DFT results

1. non-crystalline InGaZnO4, H atom (of a hydroxyl; nearest O at 0.981 and 1.98 Å; its O has Ga at 1.95 Å (which has 4 O), Ga at 2.07 Å (5 O), In at 2.53 Å (6 O)) at interstitial H (charge -1; as a hydroxyl; nearest metals Ga at 2.5 Å, Ga at 2.5 Å, Zn at 2.6 Å, Zn at 3.0 Å and In at 3.3 Å): DFT-r2SCAN (remark: such values missed their lab check, which had only other elements; a learned potential made the glass; it may ionize in a larger cell; metals trap two of the electrons, and in HSE06 such forms are almost never as stable as charge +1; includes a lasting rearrangement of the glass) quadrupole coupling C_Q of ²H 0.250 MHz, field-gradient asymmetry η 0.09